Calculations on SrRbCsSe2O8 (space group R3m) with TASK yield a computed band gap of 5.95 eV.
Calculations on AuLiPd6Pt4 (space group I4/mmm) with vdW-DF yield a computed band gap of 0.00 eV.
With DD-r2SCANH, we obtain for SrBr2 (strontium bromide) (space group P42/mnm) a computed band gap of 7.25 eV.
With MS0, we obtain for ScInCu2O4 (space group P2/m) (in the unit cell of Cu2InAlO4) a computed band gap of 1.83 eV.
With HSE06, we obtain for D022 vanadium trialuminide (uniaxial ε_[100] = +1.6%, ε⊥ = 0) a computed band gap of 0.00 eV.
With HSE06, we obtain for VRhBa2O6 (space group Fm-3m) (in the unit cell of Ba2RhNbO6) a computed band gap of 1.69 eV.
With r2SCAN+SOC, we obtain for ZnHg5S2Te4 (space group P3m1) (in the unit cell of Cd5ZnS2Te4) a computed band gap of 0.00 eV.
With HSE06, we obtain for BaCdIn3 (space group I4mm) a computed band gap of 0.00 eV.
With DD-RSH-CAM, we obtain for scheelite-type yttrium orthovanadate ((100) plane strained biaxially by -3%, remaining dimensions unchanged) a computed band gap of 5.78 eV. As measured, unstrained YVO4 (I41/amd) has an optical gap of 4.0 eV (absorption edge, approximate).
Calculations on BaAu2Zn2 (space group I4/mmm) with HSE06 yield a computed band gap of 0.00 eV.
With MS-B86bl, we obtain for Cs2Sb2STe2Se (space group P1) (in the unit cell of Rb2Sb2STe2Se) a computed band gap of 1.52 eV.
With SCAN+rVV10, we obtain for AsS2 (space group C2/m) (in the unit cell of SbS2) a computed band gap of 1.16 eV.
With DD-r2SCANH+SOC, we obtain for PbC2N2S2 (space group P-1) a computed band gap of 3.79 eV.
Calculations on Cu4NiTa (space group F-43m) (in the unit cell of TaPtCu4) with PBEsol yield a computed band gap of 0.00 eV.
With PBEsol, we obtain for GaRu3NbTi (space group Amm2) (-3% [001] uniaxial strain) a computed band gap of 0.00 eV.
Calculations on PtV3Hf2 (space group R-3m) (-0.75% [0001] uniaxial strain) with HSE06 yield a computed band gap of 0.00 eV.